## ErCo₃Ga₂ [P6/mmm, no. 191]
r²SCAN results
maximum atomic-sphere spin moment excluding 4f moments: 1.85 μB

## LaTi₄N₆ [Cmcm, no. 63]
r²SCAN results
E_f: -1.74 eV per atom

## Y₈Ge₅Te [I4̄, no. 82]
r²SCAN results
dNN(Y–Ge): 2.87 Å
dNN(Y–Te): 3.06 Å

## Y₂Pd₂Sn [C2/c, no. 15]
r²SCAN results
lightness (L*): 78
a*: 1
b*: 16
colour coordinate C* (CIELAB): 16

## Sr₂YZrO₆ [P2₁/c, no. 14]
r²SCAN results
elastic stiffness constant C11: 204 GPa
elastic stiffness constant C12: 95.9 GPa
elastic stiffness constant C13: 85.7 GPa
elastic stiffness constant C22: 210 GPa
elastic stiffness constant C23: 81.1 GPa
elastic stiffness constant C33: 205 GPa

## Ca₃Y₂ScSe₆ [C2/m, no. 12]
r²SCAN results
hyperbolic window width: 0.09 eV
mean ε2 over 800–2500 nm (interband only, no Drude term): 3.5

## LuCrPoO₆ [P3̄1c, no. 163]
r²SCAN results
effective mass of electrons in the (001) plane: 3.8 m_e
electron effective mass along the c axis: 2.9 m_e

## open-framework silicon (Si24)
r²SCAN results
mean Si Bader volume: 21.4 Å3